Calculated properties

We ran GGA-PBEsol on C diffusion along the Σ3 (112)[1-10] symmetric tilt grain boundary in bcc W (remark: the same calculation in r2SCAN missed its lab check) and found that its segregation energy, E_seg, with respect to the most stable bulk site in W (negative for attraction) is -1.67 eV.